compound, symmetry, method, result
tetragonal MnCuAl2, I4/mmm, r²SCAN, ρ 5.34 g/cm³; E_coh 3.80 eV atom⁻¹; density of states at the Fermi level 0.434 per eV per atom
triclinic Li12Fe3Sn(HPO4)4(PO4)4, P-1, r2SCAN+U, ρ 3.18 g/cm³; energy relative to competing phases 52 meV atom⁻¹
Sc4TlS2, Cmcm, r2SCAN+rVV10, ρ 5.22 g/cm³; energy relative to competing phases -1 meV atom⁻¹; E_coh 5.04 eV atom⁻¹; density of states at the Fermi level 0.64 per eV per atom
triclinic Cu3MgV4O14, P1, r2SCAN+U, ρ 3.63 g/cm³; energy relative to competing phases 3 meV atom⁻¹
monoclinic Mn2Fe3, C2/c, r²SCAN, ρ 6.94 g/cm³; energy relative to competing phases 175 meV atom⁻¹; E_coh 3.92 eV atom⁻¹; density of states at the Fermi level 0.56 per eV per atom
orthorhombic Zn2BeO3, Imm2, r2SCAN+rVV10, ρ 5.27 g/cm³; energy relative to competing phases 59 meV atom⁻¹; E_coh 4.67 eV atom⁻¹
orthorhombic La3PdCu3, Cmcm, r²SCAN, ρ 7.61 g/cm³; energy relative to competing phases 51 meV atom⁻¹; E_coh 4.26 eV atom⁻¹; density of states at the Fermi level 0.71 per eV per atom
Y16Mo15O48Se, P-1, r2SCAN+U, ρ 6.19 g/cm³; energy relative to competing phases 70 meV atom⁻¹
orthorhombic LaMgI5, Cmcm, r2SCAN+rVV10, ρ 4.99 g/cm³; energy relative to competing phases 21 meV atom⁻¹; E_coh 3.42 eV atom⁻¹
triclinic Ti7Nb8C16Bi, P-1, r²SCAN, ρ 6.90 g/cm³; energy relative to competing phases 222 meV atom⁻¹; E_coh 7.07 eV atom⁻¹; density of states at the Fermi level 0.31 per eV per atom
orthorhombic Nb3Mo2Ru, Cmmm, r²SCAN, ρ 9.66 g/cm³; energy relative to competing phases 3 meV atom⁻¹; E_coh 6.38 eV atom⁻¹; density of states at the Fermi level 0.57 per eV per atom
monoclinic Sr12LaLu23O48, Cm, r²SCAN, ρ 8.32 g/cm³; energy relative to competing phases 39 meV atom⁻¹; E_coh 6.70 eV atom⁻¹
DyIr6B4, Pmmm, r²SCAN, ρ 14.45 g/cm³; energy relative to competing phases 170 meV atom⁻¹; density of states at the Fermi level 0.25 per eV per atom
KPd3Hg2, P6/mmm, r²SCAN, ρ 9.92 g/cm³; energy relative to competing phases -10 meV atom⁻¹; E_coh 2.62 eV atom⁻¹; density of states at the Fermi level 0.25 per eV per atom
orthorhombic Nb2MoCr, Immm, r²SCAN, ρ 8.73 g/cm³; energy relative to competing phases 200 meV atom⁻¹; E_coh 5.37 eV atom⁻¹; density of states at the Fermi level 0.67 per eV per atom
ilmenite-type CuVO3, R-3, r²SCAN, ρ 5.47 g/cm³; energy relative to competing phases -4 meV atom⁻¹; E_coh 5.33 eV atom⁻¹
ZnInAsSe, R3m, r²SCAN, ρ 5.37 g/cm³; energy relative to competing phases 48 meV atom⁻¹; E_coh 2.88 eV atom⁻¹
CaFe2O4-type monocalcium gallate, -, r²SCAN, ρ 5.63 g/cm³; energy relative to competing phases 8 meV atom⁻¹; E_coh 5.18 eV atom⁻¹
monoclinic Al48ZrGe11O96, C2/m, r²SCAN, ρ 3.98 g/cm³; energy relative to competing phases 24 meV atom⁻¹; E_coh 6.15 eV atom⁻¹
triclinic Pd13Ga2, P-1, r²SCAN, ρ 11.40 g/cm³; energy relative to competing phases 24 meV atom⁻¹; E_coh 4.19 eV atom⁻¹; density of states at the Fermi level 1.12 per eV per atom
cubic NaSrHfNbO6, F-43m, r²SCAN, ρ 6.03 g/cm³; energy relative to competing phases 22 meV atom⁻¹; E_coh 6.45 eV atom⁻¹
cubic Sc31TaAg32, Im-3m, GGA-PBEsol, ρ 6.77 g/cm³; energy relative to competing phases 29 meV atom⁻¹; density of states at the Fermi level 0.74 per eV per atom
Hf3SiN2, P63/mmc, r²SCAN, ρ 12.00 g/cm³; energy relative to competing phases 149 meV atom⁻¹; E_coh 7.03 eV atom⁻¹; density of states at the Fermi level 0.27 per eV per atom
rhombohedral Mg5Se4S, R-3m, r2SCAN+rVV10, ρ 3.96 g/cm³; E_coh 3.81 eV atom⁻¹